1. Na9PTe3 [Pm-3m]: HSE06 theoretical band gap 1.46 eV
2. Ca₂PbBiO₆ [R3]: r²SCAN volume 14.7 Å³ per atom
3. ScZr₂Au₃Al₃ [Amm2]: HISS+SOC volume 18.3 Å³ per atom
4. CSe₂ (carbon diselenide) [P4₂/mnm]: rVV10 theoretical band gap 1.92 eV